DFT results

compound	space group	system	method	frequency of the lowest Γ-point optical mode (negative values denote imaginary frequencies) [cm-1]
Sn₃SSe₂	No. 15	on the lattice of Pb3SSe2	DFT (PBEsol)	-73.29
Ge₂Si	No. 225	-	rev-vdW-DF2	119.4
aluminum lanthanum ruthenium germanide AlLaRu₂Ge₂	No. 99	-	PET-OMat-S (machine-learned potential)	89.75
SrNiMnZn	R3m	-	DFT (r2SCAN)	66.11